{"compound": "arsenene on PtTe2", "method": "HSE06 with r2SCAN's spin-orbit shift", "computed energy gap of PtTe2 [eV]": 0.646, "computed energy gap of arsenene [eV]": 2.12}
{"compound": "monoclinic TaAs2(100) on an orthorhombic BaPdS2(110) substrate", "method": "r2SCAN+rVV10", "remark": "this method failed a lab check: work of separation", "work of separation W_sep [J m-2]": 0.699}
{"compound": "Al0.625Ga0.375As0.125Sb0.875/Ga0.125In0.875As interface grown on Ga0.125In0.875As(001)", "method": "HSE06 + SOC", "Ec(In0.875Ga0.125As) - Ec(Al0.625Ga0.375As0.125Sb0.875) [eV]": -1.31, "Ev(Al0.625Ga0.375As0.125Sb0.875) - Ev(In0.875Ga0.125As) [eV]": 0.335, "computed energy gap of Al0.625Ga0.375As0.125Sb0.875 [eV]": 1.32, "computed energy gap of Ga0.125In0.875As [eV]": 0.341}
{"compound": "Cd4 Sn2 Sr1", "space_group": "No. 136", "method": "r²SCAN", "formation energy per atom [eV per atom]": -0.23}
{"compound": "cubic SrTiO3(100) on a tetragonal PbF4(001) substrate", "method": "r2SCAN+rVV10", "minimum interfacial distance [Å]": 2.39}
{"compound": "tetragonal AgTaF6(001)/HfO2(001) [Pbca] interface", "method": "r2SCAN+rVV10 with HSE06 band edges", "Ev(AgTaF6) - Ev(HfO2) [eV]": -0.340, "Ec(AgTaF6) - Ec(HfO2) [eV]": -1.15}
{"compound": "hexagonal WS2(0001) on a cubic InP(110) substrate, fit 3", "method": "r2SCAN+rVV10", "work of separation W_sep [J m-2]": 0.244, "minimum interfacial distance [Å]": 3.18, "interfacial dipole [eV]": -0.0107}
{"compound": "cubic LaAlO3(110)/rhombohedral RbIO3(11-20) interface, fit 2", "method": "r2SCAN+rVV10 with HSE06 band edges", "Ev(LaAlO3) - Ev(RbIO3) [eV]": 0.367, "Ec(LaAlO3) - Ec(RbIO3) [eV]": 1.65}